DFT results

| Crystal | System | Functional | Remark | Total spin magnetic moment (q = 0) [μ_B] | Shortest distance between Si atoms on opposite sides of the vacancy, charge state 0 [angstrom] |
|---|---|---|---|---|---|
| Ge vacancy near the interface of pseudomorphic Si on Si0.75Ge0.25(001) | interface 1, 2.1 Å into Si₀.₇₅Ge₀.₂₅, 4×Si coordination | HSE06 hybrid DFT | one site in one model | 0.00 | 2.94 |